* a-In–Ga–Zn–O with cation ratio In:Ga:Zn = 1:3:2, In atom (bonded to 4 O; 2.91 Å from the defect) at interstitial H (charge -1; as H on metal; nearest metals Ga at 1.8 Å, Zn at 1.8 Å, Zn at 2.8 Å, In at 2.9 Å and Ga at 3.1 Å): HSE06 on r2SCAN geometries (remark: such values missed their lab check, which had only other elements; a learned potential made the glass; usually not the lowest form at this charge) indium-115 quadrupolar coupling C_Q -228 MHz
* am-In₂O₃, In atom (bonded to 7 O; to 6 O without the defect; 2.59 Å from the defect) at interstitial H (charge -1; as a hydroxyl; nearest metals In at 2.6 Å, In at 2.7 Å, In at 2.7 Å, In at 2.9 Å and In at 2.9 Å): HSE06 on r2SCAN geometries (remark: such values missed their lab check, which had only other elements; a learned potential made the glass; metals trap two of the electrons, and in HSE06 such forms are almost never as stable as charge +1; includes a lasting rearrangement of the glass) indium-115 quadrupolar coupling C_Q 193 MHz
* amorphous indium zinc oxide with an atomic In:Zn ratio of 1:2, In atom (bonded to 5 O at 2.08 to 2.25 Å), quenched structure 6, no defects: r2SCAN with semicore states (remark: such values missed their lab check, which had only other elements; a learned potential made the glass) indium-115 quadrupolar coupling C_Q 254 MHz
* amorphous In-Ga-Zn oxide (In:Ga:Zn = 2:1:2), In atom (bonded to 6 O at 2.13 to 2.37 Å), defect-free, quenched sample 7: r2SCAN with semicore states (remark: such values missed their lab check, which had only other elements; a learned potential made the glass) indium-115 quadrupolar coupling C_Q 156 MHz
* amorphous In-Ga oxide (In:Ga = 2:1), In atom (bonded to 5 O; 2.87 Å from the defect) at an O vacancy with one H 2.6 Å away (charge -1; as H on metal; the missing O was bonded to 2 In and 1 Ga; the metals nearest to the vacant site are In at 1.4 Å, In at 1.9 Å, Ga at 2.2 Å, In at 3.4 Å and In at 3.4 Å): DFT-r2SCAN (remark: such values missed their lab check, which had only other elements; a learned potential made the glass; metals trap two of the electrons, and in HSE06 such forms are almost never as stable as charge +1) indium-115 quadrupolar coupling C_Q 289 MHz, ηQ 0.70
* amorphous In-Ga-Zn oxide (In:Ga:Zn = 3:2:1), In atom (bonded to 6 O at 2.13 to 2.29 Å), defect-free, quenched sample 5: r2SCAN with semicore states (remark: such values missed their lab check, which had only other elements; a learned potential made the glass) indium-115 quadrupolar coupling C_Q -177 MHz
* amorphous In-Zn oxide (In:Zn = 2:1), In atom (neighbours O at 2.10, 2.12, 2.15, 2.29 and 2.58 Å; H at 1.99 Å; nearest metal In at 3.25 Å; 1.99 Å from the defect) at interstitial H (charge -1; as H on metal; nearest metals In at 2.0 Å, In at 2.1 Å, In at 2.8 Å, In at 3.0 Å and Zn at 3.0 Å): LAK on r2SCAN geometries (remark: such values missed their lab check, which had only other elements; a learned potential made the glass; usually not the lowest form at this charge; includes a lasting rearrangement of the glass) indium-115 quadrupolar coupling C_Q 234 MHz, ηQ 0.47
* amorphous indium gallium oxide with an atomic In:Ga ratio of 1:2, In atom (bonded to 6 O at 2.14 to 2.42 Å), quenched structure 8, no defects: r2SCAN with semicore states (remark: such values missed their lab check, which had only other elements; a learned potential made the glass; the sign means little, as η is near 1) indium-115 quadrupolar coupling C_Q -180 MHz
* amorphous indium zinc oxide with an atomic In:Zn ratio of 1:1, In atom (bonded to 5 O at 2.03 to 2.36 Å), quenched structure 5, no defects: LAK on r2SCAN geometries (remark: such values missed their lab check, which had only other elements; a learned potential made the glass) indium-115 quadrupolar coupling C_Q -330 MHz
* a-In–Ga–Zn–O with cation ratio In:Ga:Zn = 3:1:1, In atom (neighbours O at 2.00, 2.03, 2.05 and 2.12 Å; nearest metal Ga at 3.13 Å; 2.39 Å from the defect) at an O vacancy (charge +2; the missing O was bonded to 3 In and 1 Zn; nearest metals Zn at 2.1 Å, In at 2.3 Å, In at 2.4 Å, In at 2.6 Å and Ga at 3.8 Å): DFT-r2SCAN (remark: such values missed their lab check, which had only other elements; a learned potential made the glass) indium-115 quadrupolar coupling C_Q 197 MHz, ηQ 0.89
* a-In–Ga–Zn–O with cation ratio In:Ga:Zn = 4:2:3, In atom (bonded to 5 O; 3.19 Å from the defect) at an O vacancy with one H 2.8 Å away (charge -1; as H on metal; the missing O was bonded to 3 In; the metals nearest to the vacant site are In at 1.9 Å, In at 2.0 Å, In at 2.5 Å, In at 3.1 Å and In at 3.2 Å): DFT-r2SCAN (remark: such values missed their lab check, which had only other elements; a learned potential made the glass; metals trap two of the electrons, and in HSE06 such forms are almost never as stable as charge +1) indium-115 quadrupolar coupling C_Q 86 MHz, ηQ 0.70
* amorphous In-Ga-Zn oxide (In:Ga:Zn = 2:1:1), In atom (bonded to 5 O; to 6 O without the defect; 2.13 Å from the defect) at an O vacancy with one H 2.6 Å away (charge -1; as H on metal; the missing O was bonded to 2 In and 2 Zn; the metals nearest to the vacant site are Zn at 1.6 Å, In at 1.9 Å, In at 2.1 Å, Zn at 2.5 Å and Zn at 3.5 Å): HSE06 on r2SCAN geometries (remark: such values missed their lab check, which had only other elements; a learned potential made the glass; metals trap two of the electrons, and in HSE06 such forms are almost never as stable as charge +1) indium-115 quadrupolar coupling C_Q -137 MHz